Calculated properties

PET-MAD-S 1.6 (machine-learned potential) gives In2NSb (space group Cm, monoclinic) ([100] axis strained uniaxially by -1.2%) a volume per atom of 23.3 Å³ per atom.